Simulation summary

1. InGaZnO4 in the amorphous state, O atom (bonded to 1 In, 1 Ga and 1 Zn at 1.83 to 2.16 Å), sample 2, generated by quenching, no defect introduced: LAK on r2SCAN geometries (remark: such values missed their lab check; a learned potential made the glass) ¹⁷O quadrupole coupling C_Q (eQV_zz/h) 4.46 MHz